Calculated properties

junction between AlSb and InP1−xSbx (x = 0.25) (substrate: GaSb(001)); HSE06 + SOC; conduction-band offset (InP0.75Sb0.25 minus AlSb) -0.992 eV; valence-band offset (AlSb minus InP0.75Sb0.25) 0.158 eV; theoretical band gap E_g of AlSb 1.456 eV; theoretical band gap E_g of InP0.75Sb0.25 0.622 eV
In0.75Ga0.25As/In0.4375Al0.5625As on In0.4375Al0.5625As(001); HSE06 + SOC; conduction-band offset (In0.4375Al0.5625As minus In0.75Ga0.25As) 0.735 eV; valence-band offset (In0.75Ga0.25As minus In0.4375Al0.5625As) 0.398 eV; theoretical band gap E_g of In0.75Ga0.25As 0.456 eV; theoretical band gap E_g of In0.4375Al0.5625As 1.589 eV
junction between GaAs1−xPx (x = 0.5) and In0.0625Al0.9375As0.3125P0.6875 (substrate: GaP(001)); HSE06 + SOC; conduction-band offset (In0.0625Al0.9375As0.3125P0.6875 minus GaAs0.5P0.5) -0.552 eV; valence-band offset (GaAs0.5P0.5 minus In0.0625Al0.9375As0.3125P0.6875) 0.638 eV; theoretical band gap E_g of GaAs0.5P0.5 1.816 eV; theoretical band gap E_g of In0.0625Al0.9375As0.3125P0.6875 1.902 eV
Na0.5Ag0.5NbO3/CaSn0.5Ti0.5O3 on SrTiO3(001); a dielectric-dependent hybrid + SOC (remark: this method failed a lab check: barrier for electrons); conduction-band offset (CaSn0.5Ti0.5O3 minus Na0.5Ag0.5NbO3) 1.647 eV
CdSe0.875Te0.125/AlAs0.0625Sb0.9375 on InAs(110); HSE06 + SOC (remark: this method failed a lab check: barrier for electrons); conduction-band offset (AlAs0.0625Sb0.9375 minus CdSe0.875Te0.125) 1.165 eV
In0.4375Ga0.5625P0.875Sb0.125/Al0.375Ga0.625As0.625P0.375 on GaAs(001); HSE06 + SOC; conduction-band offset (Al0.375Ga0.625As0.625P0.375 minus In0.4375Ga0.5625P0.875Sb0.125) 0.124 eV; valence-band offset (In0.4375Ga0.5625P0.875Sb0.125 minus Al0.375Ga0.625As0.625P0.375) 0.269 eV; theoretical band gap E_g of In0.4375Ga0.5625P0.875Sb0.125 1.486 eV; theoretical band gap E_g of Al0.375Ga0.625As0.625P0.375 1.879 eV
junction between β-AlGaO3 and β-(AlxGa1−x)2O3 (x = 0.125) (substrate: β-Ga2O3(010)); a dielectric-dependent hybrid + SOC; conduction-band offset (β-Al0.25Ga1.75O3 minus β-AlGaO3) -0.825 eV; theoretical band gap E_g of β-AlGaO3 6.116 eV; theoretical band gap E_g of β-Al0.25Ga1.75O3 5.240 eV
junction between Al0.1875Ga0.8125As0.125Sb0.875 and GaSb (substrate: InAs(001)); HSE06 + SOC; conduction-band offset (GaSb minus Al0.1875Ga0.8125As0.125Sb0.875) 0.008 eV; valence-band offset (Al0.1875Ga0.8125As0.125Sb0.875 minus GaSb) -0.134 eV; theoretical band gap E_g of Al0.1875Ga0.8125As0.125Sb0.875 0.737 eV; theoretical band gap E_g of GaSb 0.610 eV
junction between β-Al0.5In0.25Ga1.25O3 and β-AlGaO3 (substrate: β-Ga2O3(010)); a dielectric-dependent hybrid + SOC; conduction-band offset (β-AlGaO3 minus β-Al0.5In0.25Ga1.25O3) 0.854 eV; theoretical band gap E_g of β-Al0.5In0.25Ga1.25O3 5.172 eV; theoretical band gap E_g of β-AlGaO3 6.116 eV
junction between MgS1−xSex (x = 0.1875) and InxAl1−xAs (x = 0.25) (substrate: GaAs(110)); HSE06 + SOC (remark: this method failed a lab check: barrier for electrons); conduction-band offset (In0.25Al0.75As minus MgS0.8125Se0.1875) -0.176 eV
junction between Al0.4375Ga0.5625As0.5P0.5 and InxGa1−xP (x = 0.9375) (substrate: Al0.6875Ga0.3125As(001)); HSE06 + SOC; conduction-band offset (In0.9375Ga0.0625P minus Al0.4375Ga0.5625As0.5P0.5) -0.333 eV; valence-band offset (Al0.4375Ga0.5625As0.5P0.5 minus In0.9375Ga0.0625P) -0.060 eV; theoretical band gap E_g of Al0.4375Ga0.5625As0.5P0.5 1.844 eV; theoretical band gap E_g of In0.9375Ga0.0625P 1.451 eV
In0.6875Al0.25Ga0.0625As/InAs on InAs(001); HSE06 + SOC; conduction-band offset (InAs minus In0.6875Al0.25Ga0.0625As) -0.305 eV; valence-band offset (In0.6875Al0.25Ga0.0625As minus InAs) -0.053 eV; theoretical band gap E_g of In0.6875Al0.25Ga0.0625As 0.658 eV; theoretical band gap E_g of InAs 0.300 eV
junction between In0.0625Ga0.9375As0.6875Sb0.3125 and InxAl1−xAs (x = 0.625) (substrate: InP(001)); HSE06 + SOC; conduction-band offset (In0.625Al0.375As minus In0.0625Ga0.9375As0.6875Sb0.3125) 0.052 eV; valence-band offset (In0.0625Ga0.9375As0.6875Sb0.3125 minus In0.625Al0.375As) 0.492 eV; theoretical band gap E_g of In0.0625Ga0.9375As0.6875Sb0.3125 0.605 eV; theoretical band gap E_g of In0.625Al0.375As 1.149 eV
junction between In0.0625Al0.125Ga0.8125As and GaAs (substrate: GaAs(110)); HSE06 + SOC; conduction-band offset (GaAs minus In0.0625Al0.125Ga0.8125As) -0.036 eV; valence-band offset (In0.0625Al0.125Ga0.8125As minus GaAs) -0.030 eV; theoretical band gap E_g of In0.0625Al0.125Ga0.8125As 1.370 eV; theoretical band gap E_g of GaAs 1.304 eV
junction between GaSb and In0.375Al0.625As0.5Sb0.5 (substrate: InAs(001)); HSE06 + SOC; conduction-band offset (In0.375Al0.625As0.5Sb0.5 minus GaSb) 0.104 eV; valence-band offset (GaSb minus In0.375Al0.625As0.5Sb0.5) 0.512 eV; theoretical band gap E_g of GaSb 0.610 eV; theoretical band gap E_g of In0.375Al0.625As0.5Sb0.5 1.226 eV
InAs0.375P0.625/In0.9375Al0.0625As0.25P0.75 on InP(001); HSE06 + SOC; conduction-band offset (In0.9375Al0.0625As0.25P0.75 minus InAs0.375P0.625) 0.144 eV; valence-band offset (InAs0.375P0.625 minus In0.9375Al0.0625As0.25P0.75) 0.125 eV; theoretical band gap E_g of InAs0.375P0.625 0.956 eV; theoretical band gap E_g of In0.9375Al0.0625As0.25P0.75 1.225 eV
junction between HgxZn1−xS (x = 0.5) and ZnSe (substrate: GaAs(001)); HSE06 + SOC; conduction-band offset (ZnSe minus Hg0.5Zn0.5S) 1.048 eV; valence-band offset (Hg0.5Zn0.5S minus ZnSe) -0.306 eV; theoretical band gap E_g of Hg0.5Zn0.5S 1.577 eV; theoretical band gap E_g of ZnSe 2.318 eV
junction between HgxMg1−xTe (x = 0.375) and CdxMg1−xTe (x = 0.5625) (substrate: CdTe(001)); HSE06 + SOC; conduction-band offset (Cd0.5625Mg0.4375Te minus Hg0.375Mg0.625Te) 0.413 eV; valence-band offset (Hg0.375Mg0.625Te minus Cd0.5625Mg0.4375Te) 0.110 eV; theoretical band gap E_g of Hg0.375Mg0.625Te 1.418 eV; theoretical band gap E_g of Cd0.5625Mg0.4375Te 1.941 eV
junction between InxAl1−xN (x = 0.125) and AlxGa1−xN (x = 0.0625) (substrate: GaN(0001)); HSE06 + SOC; conduction-band offset (Al0.0625Ga0.9375N minus In0.125Al0.875N) -0.576 eV; theoretical band gap E_g of In0.125Al0.875N 4.338 eV; theoretical band gap E_g of Al0.0625Ga0.9375N 3.346 eV
In0.3125Ga0.6875P/AlP0.5625Sb0.4375 on GaAs(001); HSE06 + SOC; conduction-band offset (AlP0.5625Sb0.4375 minus In0.3125Ga0.6875P) -0.277 eV; valence-band offset (In0.3125Ga0.6875P minus AlP0.5625Sb0.4375) -0.449 eV; theoretical band gap E_g of In0.3125Ga0.6875P 1.960 eV; theoretical band gap E_g of AlP0.5625Sb0.4375 1.234 eV
junction between InxAl1−xAs (x = 0.6875) and In0.125Ga0.875As0.3125Sb0.6875 (substrate: InP(001)); HSE06 + SOC; conduction-band offset (In0.125Ga0.875As0.3125Sb0.6875 minus In0.6875Al0.3125As) 0.262 eV; valence-band offset (In0.6875Al0.3125As minus In0.125Ga0.875As0.3125Sb0.6875) -0.767 eV; theoretical band gap E_g of In0.6875Al0.3125As 1.003 eV; theoretical band gap E_g of In0.125Ga0.875As0.3125Sb0.6875 0.498 eV
junction between Y0.5Bi0.5Al0.25Sc0.75O3 and BiGaO3 (substrate: Sr0.5Pb0.5GeO3(001)); a dielectric-dependent hybrid + SOC (remark: this method failed a lab check: barrier for electrons); conduction-band offset (BiGaO3 minus Y0.5Bi0.5Al0.25Sc0.75O3) -0.724 eV
InP/InAs0.375P0.625 on InP(001); HSE06 + SOC; conduction-band offset (InAs0.375P0.625 minus InP) -0.173 eV; valence-band offset (InP minus InAs0.375P0.625) -0.255 eV; theoretical band gap E_g of InP 1.384 eV; theoretical band gap E_g of InAs0.375P0.625 0.956 eV
junction between MgSe1−xTex (x = 0.9375) and InSb (substrate: InSb(110)); HSE06 + SOC (remark: this method failed a lab check: barrier for electrons); conduction-band offset (InSb minus MgSe0.0625Te0.9375) -1.172 eV
junction between InAs1−xPx (x = 0.9375) and In0.5625Ga0.4375As0.9375P0.0625 (substrate: InP(110)); HSE06 + SOC; conduction-band offset (In0.5625Ga0.4375As0.9375P0.0625 minus InAs0.0625P0.9375) -0.277 eV; valence-band offset (InAs0.0625P0.9375 minus In0.5625Ga0.4375As0.9375P0.0625) -0.381 eV; theoretical band gap E_g of InAs0.0625P0.9375 1.313 eV; theoretical band gap E_g of In0.5625Ga0.4375As0.9375P0.0625 0.655 eV
junction between AlxGa1−xSb (x = 0.6875) and In0.8125Ga0.1875As0.8125Sb0.1875 (substrate: GaSb(001)); HSE06 + SOC; conduction-band offset (In0.8125Ga0.1875As0.8125Sb0.1875 minus Al0.6875Ga0.3125Sb) -1.356 eV; valence-band offset (Al0.6875Ga0.3125Sb minus In0.8125Ga0.1875As0.8125Sb0.1875) 0.168 eV; theoretical band gap E_g of Al0.6875Ga0.3125Sb 1.335 eV; theoretical band gap E_g of In0.8125Ga0.1875As0.8125Sb0.1875 0.148 eV
junction between AlAs1−xPx (x = 0.5) and GaAs1−xPx (x = 0.1875) (substrate: GaAs(110)); HSE06 + SOC; conduction-band offset (GaAs0.8125P0.1875 minus AlAs0.5P0.5) 0.127 eV; valence-band offset (AlAs0.5P0.5 minus GaAs0.8125P0.1875) -0.693 eV; theoretical band gap E_g of AlAs0.5P0.5 1.999 eV; theoretical band gap E_g of GaAs0.8125P0.1875 1.433 eV
Zn0.8125Cd0.0625Mg0.125S0.0625Se0.9375/MgS on MgS(001); HSE06 + SOC; conduction-band offset (MgS minus Zn0.8125Cd0.0625Mg0.125S0.0625Se0.9375) 0.604 eV; valence-band offset (Zn0.8125Cd0.0625Mg0.125S0.0625Se0.9375 minus MgS) 1.571 eV; theoretical band gap E_g of Zn0.8125Cd0.0625Mg0.125S0.0625Se0.9375 2.364 eV; theoretical band gap E_g of MgS 4.539 eV
junction between GaN and AlxGa1−xN (x = 0.375) (substrate: AlN(0001)); HSE06 + SOC; conduction-band offset (Al0.375Ga0.625N minus GaN) 0.452 eV; theoretical band gap E_g of GaN 3.325 eV; theoretical band gap E_g of Al0.375Ga0.625N 4.133 eV
junction between AlxGa1−xN (x = 0.0625) and AlN (substrate: GaN(0001)); HSE06 + SOC; conduction-band offset (AlN minus Al0.0625Ga0.9375N) 1.281 eV; theoretical band gap E_g of Al0.0625Ga0.9375N 3.346 eV; theoretical band gap E_g of AlN 5.080 eV
junction between GaSb and In0.25Al0.6875Ga0.0625P0.3125Sb0.6875 (substrate: GaSb(110)); HSE06 + SOC; conduction-band offset (In0.25Al0.6875Ga0.0625P0.3125Sb0.6875 minus GaSb) 0.310 eV; valence-band offset (GaSb minus In0.25Al0.6875Ga0.0625P0.3125Sb0.6875) 0.492 eV; theoretical band gap E_g of GaSb 0.593 eV; theoretical band gap E_g of In0.25Al0.6875Ga0.0625P0.3125Sb0.6875 1.395 eV
In0.5625Al0.4375As0.5P0.5/InAs0.8125P0.1875 on InP(001); HSE06 + SOC; conduction-band offset (InAs0.8125P0.1875 minus In0.5625Al0.4375As0.5P0.5) -0.743 eV; valence-band offset (In0.5625Al0.4375As0.5P0.5 minus InAs0.8125P0.1875) -0.422 eV; theoretical band gap E_g of In0.5625Al0.4375As0.5P0.5 1.675 eV; theoretical band gap E_g of InAs0.8125P0.1875 0.511 eV